Computed values

* EuPt4Ge12 (Im-3): r2SCAN magnetic moment 0.00 μB/atom
* TaMn₄Pt (#216): r2SCAN magnetic moment 0.00 μB/atom